Simulation summary

| Crystal | Symmetry | Method | Relative energy E_rel (reference: R3̄m structure) [meV per atom] |
|---|---|---|---|
| IrBa | #63 | MACE-MPA-0 (machine-learned potential) | 28.24 |